DFT results

PBEsol predicts that Sb substituting for Ge in GeSiC2 (P-4m2) (1 in 8) (remark: doubtful: it includes the strain energy of another functional's geometry) has a substitution energy of 2.82 eV.
MACE-MPA-0 (machine-learned potential) predicts that antimony replacing cobalt (Sb_Co) in orthorhombic Cl4CoLi2 (Cmmm, No. 65) (site fraction 1/4) has a substitution energy of -0.37 eV.
PBE predicts that zinc replacing aluminum (Zn_Al) (site 5 of 6) in trigonal ordered AlAs0.5P0.5 (P3m1, No. 156) (site fraction 1/18) (remark: doubtful: it includes the strain energy of another functional's geometry) has a substitution energy of 1.22 eV.
PBE gives Al substituting for Si (site 6 of 8) in SnSi2 (P3m1) (1 in 32) (remark: doubtful: it includes the strain energy of another functional's geometry) a substitution energy of 0.04 eV.
PBE gives copper replacing magnesium (Cu_Mg) in monoclinic HfMgO7Si2 (C2, No. 5) (site fraction 1/4) a substitution energy of 5.23 eV.
r2SCAN predicts that F substituting for N in rock-salt ZrN (Fm-3m) (1 in 16) has a substitution energy of 0.28 eV.
LDA gives Al substituting for In in In (I4/mmm) (1 in 27) a substitution energy of 0.42 eV.
MS2 gives hafnium replacing titanium (Hf_Ti) (next to 6 Si, 2 Ti and 4 W) in orthorhombic ordered TiW0.5Mo0.5Si2 (Pmm2, No. 25) (site fraction 1/8) (remark: doubtful: it includes the strain energy of another functional's geometry) a substitution energy of 0.42 eV.
PBE+D3(BJ) predicts that tin replacing gallium (Sn_Ga) in CuAu-ordered Ga0.5Al0.5As (site fraction 1/8) has a substitution energy of 1.45 eV.
MACE-MPA-0 (machine-learned potential) gives Hf substituting for Ti (next to 3 S and 3 Se) in Ti3SeS2 (P-6m2) (1 in 12) a substitution energy of 0.12 eV.
revPBE predicts that N substituting for O (next to 4 La) in La2Zr2O7 (Fd-3m) (1 in 28) (remark: doubtful: it includes the strain energy of another functional's geometry) has a substitution energy of 5.75 eV.
SevenNet-0 (machine-learned potential) gives Cr substituting for W (next to 6 Se) in WSeTe (P-6m2) (1 in 8) (remark: doubtful: it includes the strain energy of another functional's geometry) a substitution energy of 0.71 eV.
PBEsol predicts that zinc on the boron site in hexagonal RbMgBO3 (P63/mmc, #194) (1 of 6 replaced) has a substitution energy of 4.99 eV.
r2SCAN predicts that manganese replacing nickel (Mn_Ni) (site 5 of 5) in monoclinic Ni5Pt3Si8 (Pm, No. 6) (site fraction 1/10) (remark: doubtful: it includes the strain energy of another functional's geometry) has a substitution energy of 0.48 eV.
SCAN gives cadmium replacing lithium (Cd_Li) (11-fold site) in rhombohedral Li2Si (R-3m, No. 166) (site fraction 1/16) a substitution energy of 0.34 eV.
PET-OMat-S (machine-learned potential) gives platinum replacing nickel (Pt_Ni) in monoclinic FeNi4 (C2/m, No. 12) (site fraction 1/24) a substitution energy of -0.24 eV.